Simulation summary

Na2Fe2Co5Ni3P6 [P-4m2] / r2SCAN / heat of formation: -0.45 eV atom⁻¹
Cs2Pb2O3 [No. 88] / HSE06 / heat of formation: -1.15 eV atom⁻¹
ZrCu [No. 129] / r2SCAN / heat of formation: -0.12 eV atom⁻¹
CrTaO4 [P-421m] / r2SCAN / heat of formation: -2.83 eV atom⁻¹
Ca2Sn2OsO4(SO4)5 [P1] / r2SCANh / heat of formation: -1.71 eV atom⁻¹
In2TeS2 [No. 166] / r2SCAN / heat of formation: -0.55 eV atom⁻¹
Cs2LiW2NSe6 [No. 113] / r2SCAN+rVV10 / heat of formation: -0.83 eV atom⁻¹
LaHgSn2P2 [No. 164] / r2SCAN / heat of formation: -0.48 eV atom⁻¹